Computed values

Task: estimate the DD-r2SCAN result for F_O-F_O in sinoite (disilicon dinitride oxide) (most favourable atomic arrangement for each defect charge) (remark: the pair may not be bound; not checked against measurements).
Answer: relaxation volume for q = +2, E_F at the VBM -2.0 Å^3, defect relaxation volume in charge state +2 at E_F = E_CBM 18.2 Å^3, biaxial strain coefficient of the formation energy ((001) plane, tensile strain positive) in charge state +2, Fermi energy at the valence-band maximum 78 meV/% and first derivative of the defect formation energy with respect to tensile strain, [100] uniaxial stress, q = +2, Fermi level pinned at the top of the valence band 116 meV/%

Task: estimate the DFT (r2SCAN) result for the point defect He_i in platinum (#225) (energetically preferred site, He with 2 neighboring Pt) (remark: run without spin, though r2SCAN would give the crystal moments; rough, from a coarse k-mesh).
Answer: defect relaxation volume 10.4 Å^3

Q: What does DFT (r2SCAN) give for Si on Al's site next to Zn on Al's site in alpha-Al2O3 (R-3c) (in its lowest form at each charge) (remark: the pair may not be bound; not checked against measurements)?
A: The relaxation volume for q = -2, E_F at the VBM is 14.9 Å^3, the defect relaxation volume in charge state -2 at E_F = E_CBM is -1.0 Å^3, the biaxial strain coefficient of the formation energy ((001) plane, tensile strain positive) in charge state -2, Fermi energy at the valence-band maximum is -605 meV/%, the rate of change of the formation energy with uniaxial-stress tensile strain along [100], q = -2, Fermi energy at the valence band edge, lowest value over orientations is -237 meV/% and the upper limit over orientations of the formation energy vs. tensile strain slope, uniaxial stress along [100], charge -2, Fermi energy at the valence band edge is -197 meV/%.

Task: estimate the DFT (r2SCAN) result for Ca_Al-Si_Al in w-aluminum nitride (most favourable atomic arrangement for each defect charge) (remark: not checked against measurements).
Answer: relaxation volume for q = +1, E_F at the VBM 8.5 Å^3, defect relaxation volume in charge state +1 at E_F = E_CBM 15.3 Å^3, biaxial strain coefficient of the formation energy ((001) plane, tensile strain positive) in charge state +1, Fermi energy at the valence-band maximum -109 meV/%, rate of change of the formation energy with uniaxial-stress tensile strain along [100], q = +1, Fermi energy at the valence band edge, lowest value over orientations -62 meV/% and upper limit over orientations of the formation energy vs. tensile strain slope, uniaxial stress along [100], charge +1, Fermi energy at the valence band edge -27 meV/%

Q: What does DFT (r2SCAN) give for Ga_Sn-Ta_Sn in rutile stannic oxide (most favourable atomic arrangement for each defect charge) (remark: not checked against measurements)?
A: The V_rel (q = 0) is -6.9 Å^3, the formation energy sensitivity to equibiaxial tensile strain in the (001) plane for the defect with charge 0, ∂E_form/∂ε is 74 meV/% and the strain coefficient of the formation energy for uniaxial stress along [100], tension positive, charge state q = 0 is 15 meV/%.

Task: estimate the DFT (r2SCAN) result for the point defect S_i in zinc-blende aluminum arsenide (ground-state configuration along the migration path) (remark: not checked against measurements).
Answer: V_rel (q = 0) 21.0 Å^3

Q: What does hybrid DFT (HSE06) give for the point defect Hg_Ge in diamond-cubic germanium (#227) (most favourable atomic arrangement for each defect charge)?
A: The relaxation volume for q = -1, E_F at the VBM is 10.9 Å^3, the defect relaxation volume in charge state -1 at E_F = E_CBM is 2.8 Å^3, the biaxial strain coefficient of the formation energy ((001) plane, tensile strain positive) in charge state -1, Fermi energy at the valence-band maximum is -64 meV/%, the rate of change of the formation energy with uniaxial-stress tensile strain along [110], q = -1, Fermi energy at the valence band edge, lowest value over orientations is -57 meV/% and the upper limit over orientations of the formation energy vs. tensile strain slope, uniaxial stress along [110], charge -1, Fermi energy at the valence band edge is -6 meV/%.

Q: What does hybrid DFT (HSE06) give for Be_B-C_As in c-boron arsenide (most favourable atomic arrangement for each defect charge) (remark: the pair may not be bound; not checked against measurements)?
A: The relaxation volume for q = -2, E_F at the VBM is -10.7 Å^3, the defect relaxation volume in charge state -2 at E_F = E_CBM is -8.6 Å^3, the biaxial strain coefficient of the formation energy ((001) plane, tensile strain positive) in charge state -2, Fermi energy at the valence-band maximum is 149 meV/%, the rate of change of the formation energy with uniaxial-stress tensile strain along [110], q = -2, Fermi energy at the valence band edge, lowest value over orientations is 62 meV/% and the upper limit over orientations of the formation energy vs. tensile strain slope, uniaxial stress along [110], charge -2, Fermi energy at the valence band edge is 84 meV/%.